Computed values

SnSiS<sub>2</sub>Se<sub>2</sub> (P1, no. 1) by r²SCAN (remark: doubtful: it includes the strain energy of another functional's geometry) → mixing enthalpy with respect to P1 SiSSe and P1 SnSSe -16.35 meV atom⁻¹